Calculated properties

Calculations on In₂Ca₃O₆ in I4/mmm with r2SCAN (remark: doubtful: two programs disagree under PBEsol) yield an optical birefringence (extraordinary minus ordinary) of -0.049. Calculations on MgGa2GeN4 in I-42m with PBEsol (remark: doubtful: two programs disagree under PBEsol) yield an optical birefringence (extraordinary minus ordinary) of 0.034. Calculations on RbMgAgTe2 in I-4m2 with PBEsol (remark: doubtful: two programs disagree under PBEsol) yield an optical birefringence (extraordinary minus ordinary) of -0.124. With r2SCAN, we obtain for half-Heusler PtTiGe an optical birefringence (extraordinary minus ordinary) of 0.000. With PBEsol, we obtain for Al₅P₄As in R3m an optical birefringence (extraordinary minus ordinary) of -0.001. Calculations on Nb₃K₂RbO₉ in P3m1 with PBEsol yield an optical birefringence (extraordinary minus ordinary) of -0.099. With PBEsol, we obtain for Mg6TeS5 in P31m an optical birefringence (extraordinary minus ordinary) of 0.042. Calculations on BiRh₄Zr₄Sb₃ in P-43m with r2SCAN yield an optical birefringence (extraordinary minus ordinary) of 0.000. With PBEsol, we obtain for LaGe₂TaO₈ in I-4 an optical birefringence (extraordinary minus ordinary) of -0.072. With r2SCAN, we obtain for SnBaSb₂O₈ in P-3m1 (remark: doubtful: two programs disagree under PBEsol) an optical birefringence (extraordinary minus ordinary) of -0.042. Calculations on HgCaF₄ in P4/mmm (1/1 SL) with PBEsol yield an optical birefringence (extraordinary minus ordinary) of -0.019. Calculations on zirconium orthogermanate in I-4m2 with PBEsol yield an optical birefringence (extraordinary minus ordinary) of 0.020. Calculations on OsLaNaH₆ in F-43m with HLE16 yield an optical birefringence (extraordinary minus ordinary) of 0.000. Calculations on AuLuO₂ in P6₃/mmc with PBEsol (remark: doubtful: two programs disagree under PBEsol) yield an optical birefringence (extraordinary minus ordinary) of -0.192. Calculations on BiAgSrBa in F-43m with HLE16 yield an optical birefringence (extraordinary minus ordinary) of 0.000. With r2SCAN, we obtain for Ca₃SbBrCl₂ in P4/mmm (remark: doubtful) an optical birefringence (extraordinary minus ordinary) of -0.046. With PBEsol, we obtain for LaAlWO6 in P312 (remark: doubtful: two programs disagree under PBEsol) an optical birefringence (extraordinary minus ordinary) of -0.044. With PBEsol, we obtain for Cd₃ZnS₄ in P-43m an optical birefringence (extraordinary minus ordinary) of 0.000. With PBEsol, we obtain for Al₃Ga₂N₅ in R3m an optical birefringence (extraordinary minus ordinary) of -0.004. With PBEsol, we obtain for TiAgNaF₆ in P312 (remark: doubtful: two programs disagree under PBEsol) an optical birefringence (extraordinary minus ordinary) of -0.124. Calculations on LaYV2O8 in I-4m2 with PBEsol yield an optical birefringence (extraordinary minus ordinary) of 0.217. Calculations on rocksalt lead monotelluride with N12 yield an optical birefringence (extraordinary minus ordinary) of 0.000. Calculations on TiAgRbF₆ in P312 with r2SCAN (remark: doubtful: two programs disagree under PBEsol) yield an optical birefringence (extraordinary minus ordinary) of -0.096. Calculations on InCa₂O₃Cl in P4/nmm with r2SCAN+D3(BJ) (remark: doubtful) yield an optical birefringence (extraordinary minus ordinary) of 0.018.